gas-phase dissociation Ir(C5Me5)(CO) → Ir(CO) + C5Me5
functional: B2GP-PLYP-D3(BJ)//ωB97X-D3(BJ)
remark: not checked against measurements; a ground state's spin is unsure
BDE(0 K): 3.52 eV